Computed values

HCOOH on F-precovered Mo(110) (7.1 F/nm²) (1.12 nm² cell) was studied in rev-vdW-DF2 (remark: the layer rearranges into a higher form than its reference, and a lower one may exist), where its nearest-neighbour O_ads–Mo_surf distance equals 2.08 Å, its nearest-neighbour C_ads–Mo_surf distance equals 2.41 Å, its longest O-C bond length in the adsorbate equals 1.45 Å, its C–H bond length in the adsorbate equals 1.10 Å and its O–H bond length in the adsorbate equals 0.98 Å.